Simulation summary

RbAgCl3 (I4/mmm) | HSEsol | E_f -1.13 eV atom⁻¹
CaPd5C3 (P1) | r²SCAN | E_f -0.19 eV atom⁻¹
orthorhombic Sc2WN4 (Pnma) | r²SCAN+rVV10 | E_f -1.50 eV atom⁻¹
tetragonal copper oxysulfate (I4_1/amd) | r²SCAN+U | E_f -1.14 eV atom⁻¹; vs experiment: Cu2O(SO4) (C2/m): formation enthalpy -223.8 kcal/mol (single crystal, 298 K)
hexagonal Y4Co9Ni4Cu4Al3 (P6/mmm) | r²SCAN | E_f -0.21 eV atom⁻¹
CaMo6S8 (R-3) | r²SCAN | E_f -1.03 eV atom⁻¹
cubic Fr2InCmCl6 (Fm-3m) | HSEsol | E_f -1.98 eV atom⁻¹
monoclinic Nd2CuRuO6 (P2_1/c) | r²SCAN | E_f -2.37 eV atom⁻¹
monoclinic MoO2I2 (C2/c) | r²SCAN+D4 | E_f -1.25 eV atom⁻¹
orthorhombic ordered Ge0.5Si0.5Se2 (P222_1) | r²SCAN+rVV10 | E_f -0.40 eV atom⁻¹
cubic Sc2Ni6Ga5 (Pm-3) | r²SCAN | E_f -0.55 eV atom⁻¹
monoclinic CaAl2TaS6 (P2/m) | r²SCAN+rVV10 | E_f -1.43 eV atom⁻¹
trigonal AgTaSb2Te6 (P-3m1) | r²SCAN+rVV10 | E_f -0.13 eV atom⁻¹
orthorhombic Mg3O2Se (Cmcm) | r²SCAN+rVV10 | E_f -2.39 eV atom⁻¹
rhombohedral arsenic pentafluoride (R32) | r²SCAN+rVV10 | E_f -2.23 eV atom⁻¹
orthorhombic Pd3V2Se8 (Pbam) | r²SCAN | E_f -0.59 eV atom⁻¹
monoclinic BiGa2O5 (Pc) | HSE06+D3 | E_f -1.60 eV atom⁻¹
cubic Sr2Ru2O7 (Fd-3m) | r²SCAN | E_f -1.89 eV atom⁻¹
tetragonal Sn3O2 (P4/nmm) | r²SCAN+rVV10 | E_f -1.04 eV atom⁻¹
orthorhombic Si3S4 (P2_12_12_1) | r²SCAN+rVV10 | E_f -0.61 eV atom⁻¹
triclinic Cu4(SO4)Se (P-1) | r²SCAN+rVV10 | E_f -0.76 eV atom⁻¹
Ge2SiO6 (C2) | HSE06 | E_f -2.09 eV atom⁻¹
monoclinic VWN3 (P2_1/c) | r²SCAN | E_f -0.78 eV atom⁻¹
rhombohedral magnesium cyanamide (R-3m) | r²SCANh | E_f -0.75 eV atom⁻¹; vs experiment: formation enthalpy -60.3 kcal/mol, or -0.654 eV/atom (298 K)